Calculated properties

| Compound | Space group | Functional | Result |
|---|---|---|---|
| Cr4Mn5Al | P4/mmm | r²SCAN | absorptive part ε_2 of the interband dielectric function averaged from 800 to 2500 nm 22 |
| Y4In3 | R-3 | r²SCAN | net magnetization 0.00 μB/atom |
| Hf2Ti4Sn3C3 | C2/c | r²SCAN | formation energy per atom -0.80 eV atom⁻¹ |
| YCoCuSi2 | I-4m2 | r²SCAN | incompressibility 130 GPa |
| InVO4 (indium orthovanadate) | Cmcm | GW (G0W0 from r2SCAN) | calculated minimum direct energy gap 5.37 eV; QP renormalization factor Z_VBM 0.75; quasi-particle pole strength at the conduction band bottom 0.76; bandgap calculated with spin–orbit coupling (SOC) 5.37 eV; calculated SOC-corrected minimum direct gap 5.37 eV |
| Ca2RuP4 | Pbca | r²SCAN | 4d orbital population per Ru atom (occupied states) 7.4; centroid of the occupied Ru 4d PDOS (E_VBM = 0) -2.24 eV; 3p orbital population per P atom (occupied states) 3.9; centroid of the occupied P 3p PDOS (E_VBM = 0) -3.25 eV |
| HgBe2In2I6 | P-1 | r2SCAN+rVV10 | Be–I nearest-neighbor distance 2.36 Å; Hg–In nearest-neighbor distance 3.10 Å |
| Y6Si2AsS3 | C2/m | r²SCAN | bare Drude plasma energy 3.32 eV; minimum unscreened ħω_p over polarizations 3.21 eV; lowest-energy plasmon 16.52 eV; absorptance averaged over the solar spectrum in the opaque limit 63 %; VLT (10 nm film) 45 %; spectral extent of optical hyperbolicity 0.00 eV |
| Na2AgYF6 | P21/c | r2SCAN shifted to the HSE06 gap | threshold energy for direct absorption of 1 per micrometer 5.81 eV; calculated absorption onset relative to the band gap 1.01 eV; threshold energy for direct absorption of 10 per micrometer 7.97 eV; absorption coefficient at 589 nm from direct transitions 0.00 per μm; photovoltaic efficiency limit of a 0.5 μm film from direct optical transitions 0.0 % |
| Rb2Y2TeSe3 | P3m1 | r2SCAN+rVV10 | centroid of the occupied Te 5p PDOS (E_VBM = 0) -1.59 eV; 4p orbital population per Se atom (occupied states) 4.9; centroid of the occupied Se 4p PDOS (E_VBM = 0) -2.26 eV |
| Co(OH)2 (cobalt dihydroxide) | C2/m | r2SCAN+U+rVV10 | mean atomic volume 8.1 Å3/atom |
| Pt9CuIn2 | P4/mmm | r²SCAN | g(E_F) 0.96 per eV per atom |